DFT results

At the r2SCAN level, Ba-doped polar orthorhombic Hf$_{0.5}$Zr$_{0.5}$O$_2$ (Pca2₁) with Ba on 6.25% of cation sites and charge-compensating vacancies on 3.12% of O sites ((001)-oriented film at +2% epitaxial strain, biaxial, one Hf$_{15}$Zr$_{15}$Ba$_2$O$_{62}$ special quasirandom structure, uniform switching through the Pbcm phase, oxygen ions passing through the cation planes) (remark: the same calculation in r2SCAN+rVV10 missed its lab check; real films switch at far lower fields) shows an intrinsic coercive field from the maximum slope of the switching path, forward of 16.9 MV/cm and a homogeneous-switching coercive field from the path's steepest slope, backward of 17.1 MV/cm.